First-principles data

crystal & case & theory & remark & harm. freq. [cm^-1] \\
\hline
pristine Ir(111) & band of the skeletal bend at N bonded to two C and two Ir (mixed with the skeletal bend at Ir bonded to 9 Ir and N; the 3rd highest in wavenumber of 3 such; one mode per cell) at the reacting site before the step SiMe3* → SiMe2* + Me* (earlier: SiMe3(NMe2) dissociates at its bond to NMe2), cell area 1.0 nm² & rev-vdW-DF2 & such values missed their lab check in r2SCAN+rVV10 & 322 \\
amorphous SiO$_{2}$ with 4.1 OH/nm² & band of the O-H stretch of hydrogen-bonded OH bonded to Si (the higher in wavenumber of 2 such; one mode per cell) at the reacting site before the step (O)2Hf(NEtMe)2* + H2O → (O)2Hf(NEtMe)(OH)* + HNEtMe (earlier: Hf(NEtMe)4 binds at O-H and loses NEtMe as HNEtMe, then the grafted group loses NEtMe as HNEtMe to another O-H), cell area 1.5 nm² & rev-vdW-DF2 & such values missed their lab check in r2SCAN+rVV10; one small patch, and a learned potential made the glass & 3422 \\